Calculated properties

* isolated slab of 5 cation layers cleaved from bulk Fm-3m fluorite CeO₂ parallel to (111), with 5 adsorbed H₂O per face in a 51 Å² surface unit cell: LDA on r²SCAN+rVV10 geometries (remark: not checked against measurements) energy relative to the bulk cubic (fluorite, Fm-3m) phase and free H2O at 0 K -229.7 meV per cation